DFT results

1. hydroxylated anatase TiO2(001), with 4.7 terminal OH per nm², reaction O-TiF3* + H2O → O-TiF2(OH)* + HF (co-reactant's ligand exchange; following O-H* + TiF4 → O-TiF3* + HF; the grafted Ti is bonded to one O and one OH of the surface), 1.28 nm² cell: transition-state theory on rev-vdW-DF2//r2SCAN+rVV10 (remark: r2SCAN+rVV10 missed its lab check on barriers; the products lie above the transition state) log10 of the reaction rate per free site in s⁻¹ from the gas at 1 Torr and 100 °C -0.9, log10 of the reaction rate per free site in s⁻¹ from the gas at 1 Torr and 200 °C -0.4, log10 of the reaction rate per free site in s⁻¹ from the gas at 1 Torr and 300 °C -0.1, log10 of the reaction rate per free site in s⁻¹ from the gas at 1 Torr and 400 °C 0.2, log10(k/s⁻¹) from the adsorbed state at 100 °C 3.1, log10(k/s⁻¹) from the adsorbed state at 200 °C 5.0
2. SnF4(001) facet, ligand transfer F* + TiCl4 → Cl* + TiFCl3, which hands Cl to a top Sn atom (originally bonded to 6 F; already with 2 Cl in place of as many F), 1.65 nm² cell: transition-state theory on rev-vdW-DF2//r2SCAN+rVV10 (remark: r2SCAN+rVV10 missed its lab check on barriers; a higher saddle may lie on the way; a lower path may exist) log10 of the reaction rate per free site (s⁻¹) from the gas at 1 Torr and 150 °C -4.5, log10 of the reaction rate per free site (s⁻¹) from the gas at 1 Torr and 250 °C -3.7, log10 of the reaction rate per free site (s⁻¹) from the gas at 1 Torr and 350 °C -3.2, log10(k/s⁻¹) from the adsorbed state at 150 °C 3.9, log10(k/s⁻¹) from the adsorbed state at 250 °C 5.3, log10(k/s⁻¹) from the adsorbed state at 350 °C 6.2
3. hydroxylated α-quartz SiO2(10-10) with 7.6 vicinal silanols nm⁻², etch step (*O)3SiF + HCl(g) → (*O)2SiClF + *OH (HCl breaking the Si-O back bond), 1.31 nm² cell: transition-state theory on HSE06-D3(BJ)//r2SCAN+rVV10 with a ωB97M-V cluster correction (remark: r2SCAN+rVV10 missed its lab check on barriers) log10 of the reaction rate per free site in s⁻¹ from the gas phase at 1 Torr and 25 °C -27.7, log10 of the reaction rate per free site in s⁻¹ from the gas phase at 1 Torr and 250 °C -15.0, log10 of the reaction rate per free site in s⁻¹ from the gas phase at 1 Torr and 600 °C -8.2, log10(k/s⁻¹) for barrier crossing from the adsorbed state at 25 °C -25.5, log10(k/s⁻¹) for barrier crossing from the adsorbed state at 250 °C -9.5, log10(k/s⁻¹) for barrier crossing from the adsorbed state at 600 °C -1.0
4. diamond(100)-(2×1), with one F on each dimer atom, etch step H(g) → H (on its neighbour C), with the surface's C-C parted (the first reaction of H• near the C-C back bond of (*C)2(*CF)CF), 1.01 nm² cell: transition-state theory on HSE06-D3(BJ)//r2SCAN+rVV10 (remark: this method missed its lab check on barriers; a higher saddle may lie on the way; another bond may react more easily; semilocal DFT tends to lower or remove radicals' barriers) log10 of the reaction rate per free site (s⁻¹) from the gas at 1 Torr and 25 °C -24.0, log10 of the reaction rate per free site (s⁻¹) from the gas at 1 Torr and 250 °C -11.7, log10 of the reaction rate per free site (s⁻¹) from the gas at 1 Torr and 600 °C -5.2
5. otherwise H-covered cubic SiC(001)-2×1 (3C polytype), reaction SiHCl3(g) → SiCl3* + H* (dissociative adsorption) at the two atoms of one dimer (bare Si and bare Si), 1.52 nm² cell: transition-state theory on RPBE//r2SCAN+rVV10 (remark: r2SCAN+rVV10 missed its lab check on barriers) log10 of the reaction rate per free site in s⁻¹ from the gas at 1 Torr and 1100 °C -1.3, log10 of the reaction rate per free site in s⁻¹ from the gas at 1 Torr and 1350 °C -0.7, log10 of the reaction rate per free site in s⁻¹ from the gas at 1 Torr and 1600 °C -0.3
6. amorphous-state HfF4, ligand transfer F* + SiCl3(CH3) → Cl* + SiFCl2(CH3), which hands Cl to a top Hf atom (originally bonded to 6 F), 1.39 nm² cell: transition-state theory on r2SCAN+rVV10 (remark: this method missed its lab check on barriers; one site of one small amorphous model) log10 of the reaction rate per free site (s⁻¹) from the gas at 1 Torr and 150 °C -0.9, log10 of the reaction rate per free site (s⁻¹) from the gas at 1 Torr and 250 °C -0.8, log10 of the reaction rate per free site (s⁻¹) from the gas at 1 Torr and 350 °C -0.7, log10(k/s⁻¹) from the adsorbed state at 150 °C 4.6, log10(k/s⁻¹) from the adsorbed state at 250 °C 6.0, log10(k/s⁻¹) from the adsorbed state at 350 °C 7.0
7. β-Si3N4(0001) with 6.0 NH2 and 6.0 NH per nm², reaction N-Zr(NMe2)3* + NH3 → N-Zr(NH2)(NMe2)2* + HNMe2 (co-reactant's ligand exchange; following N-H* + Zr(NMe2)4 → N-Zr(NMe2)3* + HNMe2; the grafted Zr is bonded to one NH and one NH2 of the surface), 1.50 nm² cell: transition-state theory on RPBE//r2SCAN+rVV10 (remark: r2SCAN+rVV10 missed its lab check on barriers) log10 of the reaction rate per free site in s⁻¹ from the gas at 1 Torr and 100 °C -10.4, log10 of the reaction rate per free site in s⁻¹ from the gas at 1 Torr and 200 °C -8.0, log10 of the reaction rate per free site in s⁻¹ from the gas at 1 Torr and 300 °C -6.4, log10 of the reaction rate per free site in s⁻¹ from the gas at 1 Torr and 400 °C -5.2, log10(k/s⁻¹) from the adsorbed state at 100 °C -3.0, log10(k/s⁻¹) from the adsorbed state at 200 °C 0.1
8. otherwise uncovered (10-10) surface of GaN, reaction NH3(g) + C2H5* → NH2* + C2H6(g) (exchange with a surface group; the molecule's H atom bonds to the surface group's C atom, and the rest of the molecule stays on the surface) at a surface Ga atom, a neighbouring N bears H, 1.32 nm² cell: transition-state theory on RPBE//r2SCAN+rVV10 (remark: not checked against measurements) log10 of the reaction rate per free site in s⁻¹ from the gas at 1 Torr and 700 °C -0.4, log10 of the reaction rate per free site in s⁻¹ from the gas at 1 Torr and 900 °C 0.1, log10 of the reaction rate per free site in s⁻¹ from the gas at 1 Torr and 1100 °C 0.5, log10(k/s⁻¹) from the adsorbed state at 700 °C 6.1, log10(k/s⁻¹) from the adsorbed state at 900 °C 7.4, log10(k/s⁻¹) from the adsorbed state at 1100 °C 8.3